Compound  Case  Functional  Remark  Harmonic O-H stretching frequency [cm-1]  d(O–H) [angstrom]  H Bader charge [e]
interstitial H in amorphous InGaZnO4  charge +1, as a hydroxyl whose O is bonded to Ga at 1.88 Å, Zn at 2.09 Å, Zn at 2.25 Å, with the next O 2.32 Å from H  r2SCAN  a learned potential made the glass; this method's wavenumbers just missed their lab check  3604  0.974  0.60
H interstitial in amorphous Ga-Zn-O (Ga:Zn = 1:2)  charge +1, as a hydroxyl whose O is bonded to Zn at 1.93 Å, Zn at 2.01 Å, with the next O 2.01 Å from H  r2SCAN  a learned potential made the glass; this method's wavenumbers just missed their lab check  3631  0.970  0.60
interstitial hydrogen in amorphous indium gallium zinc oxide (In:Ga:Zn = 1:3:6)  charge +1, as a hydroxyl whose O is bonded to Zn at 2.01 Å, Zn at 2.01 Å, Ga at 2.03 Å, with the next O 1.64 Å from H  r2SCAN  a learned potential made the glass; this method's wavenumbers just missed their lab check  3081  0.997  0.62
interstitial H in amorphous In-Ga-Zn oxide (In:Ga:Zn = 2:2:1)  charge -1, as a hydroxyl whose O is bonded to Ga at 1.92 Å, In at 2.29 Å, In at 2.43 Å, with the next O 1.62 Å from H  r2SCAN  a learned potential made the glass; this method's wavenumbers just missed their lab check  2968  1.004  0.63
interstitial H in amorphous In-Zn oxide (In:Zn = 1:1)  charge -1, as a hydroxyl whose O is bonded to In at 2.24 Å, In at 2.31 Å, In at 2.52 Å, with the next O 2.27 Å from H  r2SCAN  a learned potential made the glass; this method's wavenumbers just missed their lab check  3665  0.971  0.57
interstitial hydrogen in amorphous indium gallium zinc oxide (In:Ga:Zn = 1:1:4)  charge -1, as a hydroxyl whose O is bonded to Zn at 1.94 Å, In at 2.06 Å, with the next O 1.5 Å from H  r2SCAN  a learned potential made the glass; this method's wavenumbers just missed their lab check  2694  1.015  0.62
H interstitial in amorphous In-Ga-O (In:Ga = 3:1)  charge +1, as a hydroxyl whose O is bonded to Ga at 2.11 Å, In at 2.27 Å, In at 2.57 Å, with the next O 1.93 Å from H  r2SCAN  a learned potential made the glass; this method's wavenumbers just missed their lab check  3551  0.974  0.59
interstitial hydrogen in amorphous indium gallium zinc oxide (In:Ga:Zn = 4:1:1)  charge +1, as a hydroxyl whose O is bonded to Ga at 1.96 Å, In at 2.28 Å, In at 2.35 Å, with the next O 2.37 Å from H  r2SCAN  a learned potential made the glass; this method's wavenumbers just missed their lab check  3654  0.972  0.60
H interstitial in amorphous In-Ga-O (In:Ga = 1:1)  charge +1, as a hydroxyl whose O is bonded to In at 2.12 Å, In at 2.16 Å, with the next O 1.71 Å from H  r2SCAN  a learned potential made the glass; this method's wavenumbers just missed their lab check  3252  0.987  0.62
interstitial H in amorphous In-Zn oxide (In:Zn = 1:2)  charge -1, as a hydroxyl whose O is bonded to Zn at 1.94 Å, In at 2.33 Å, In at 2.47 Å, with the next O 1.74 Å from H  r2SCAN  a learned potential made the glass; this method's wavenumbers just missed their lab check  3418  0.976  0.58
H interstitial in amorphous In-Zn-O (In:Zn = 2:1)  charge +1, as a hydroxyl whose O is bonded to Zn at 2.05 Å, In at 2.20 Å, with the next O 2.12 Å from H  r2SCAN  a learned potential made the glass; this method's wavenumbers just missed their lab check  3656  0.969  0.54
H_i in a-Ga₂O₃  charge -1, as a hydroxyl whose O is bonded to Ga at 1.88 Å, Ga at 1.92 Å, with the next O 2.56 Å from H  r2SCAN  a learned potential made the glass; this method's wavenumbers just missed their lab check  2732  1.012  0.50
interstitial H in amorphous In-Ga-Zn oxide (In:Ga:Zn = 1:2:1)  charge +1, as a hydroxyl whose O is bonded to In at 2.16 Å, In at 2.27 Å, In at 2.57 Å, with the next O 2.43 Å from H  r2SCAN  a learned potential made the glass; this method's wavenumbers just missed their lab check  3644  0.972  0.60
H interstitial in amorphous In-Ga-O (In:Ga = 1:5)  charge +1, as a hydroxyl whose O is bonded to Ga at 1.84 Å, Ga at 1.89 Å, with the next O 1.52 Å from H  r2SCAN  a learned potential made the glass; this method's wavenumbers just missed their lab check  2553  1.026  0.65
interstitial H in amorphous In-Ga-Zn oxide (In:Ga:Zn = 5:1:3)  charge +1, as a hydroxyl whose O is bonded to In at 2.18 Å, Zn at 2.20 Å, In at 2.25 Å, with the next O 2.0 Å from H  r2SCAN  a learned potential made the glass; this method's wavenumbers just missed their lab check  3474  0.978  0.58
interstitial hydrogen in amorphous indium gallium zinc oxide (In:Ga:Zn = 5:1:6)  charge -1, as a hydroxyl whose O is bonded to Zn at 1.99 Å, In at 2.28 Å, In at 2.38 Å, with the next O 2.18 Å from H  r2SCAN  a learned potential made the glass; this method's wavenumbers just missed their lab check  3588  0.975  0.58
H interstitial in amorphous Ga-Zn-O (Ga:Zn = 1:5)  charge -1, as a hydroxyl whose O is bonded to Zn at 1.98 Å, Zn at 2.02 Å, Zn at 2.06 Å, with the next O 2.76 Å from H  r2SCAN  a learned potential made the glass; this method's wavenumbers just missed their lab check  3628  0.970  0.57
interstitial hydrogen in amorphous indium gallium zinc oxide (In:Ga:Zn = 3:2:1)  charge -1, as a hydroxyl whose O is bonded to Ga at 1.82 Å, In at 2.20 Å, with the next O 1.95 Å from H  r2SCAN  a learned potential made the glass; this method's wavenumbers just missed their lab check  3456  0.979  0.62
H interstitial in amorphous In-Ga-O (In:Ga = 2:1)  charge +1, as a hydroxyl whose O is bonded to In at 2.17 Å, In at 2.19 Å, In at 2.24 Å, with the next O 1.58 Å from H  r2SCAN  a learned potential made the glass; this method's wavenumbers just missed their lab check  2804  1.013  0.62
H interstitial in amorphous In-Zn-O (In:Zn = 5:1)  charge +1, as a hydroxyl whose O is bonded to Zn at 2.01 Å, In at 2.17 Å, with the next O 2.18 Å from H  r2SCAN  a learned potential made the glass; this method's wavenumbers just missed their lab check  3709  0.968  0.58
interstitial H in amorphous In-Zn oxide (In:Zn = 1:3)  charge +1, as a hydroxyl whose O is bonded to Zn at 1.94 Å, Zn at 1.97 Å, Zn at 2.09 Å, with the next O 1.55 Å from H  r2SCAN  a learned potential made the glass; this method's wavenumbers just missed their lab check  2713  1.015  0.62
H interstitial in amorphous Ga-Zn-O (Ga:Zn = 1:1)  charge +1, as a hydroxyl whose O is bonded to Ga at 1.86 Å, Zn at 2.02 Å, with the next O 1.77 Å from H  r2SCAN  a learned potential made the glass; this method's wavenumbers just missed their lab check  3283  0.986  0.60
interstitial hydrogen in amorphous indium gallium zinc oxide (In:Ga:Zn = 4:2:3)  charge +1, as a hydroxyl whose O is bonded to In at 2.17 Å, In at 2.32 Å, In at 2.34 Å, with the next O 1.89 Å from H  r2SCAN  a learned potential made the glass; this method's wavenumbers just missed their lab check  3513  0.974  0.59
H interstitial in amorphous Ga-Zn-O (Ga:Zn = 5:1)  charge -1, as a hydroxyl whose O is bonded to Ga at 1.90 Å, Ga at 1.97 Å, with the next O 2.15 Å from H  r2SCAN  a learned potential made the glass; this method's wavenumbers just missed their lab check  3685  0.968  0.60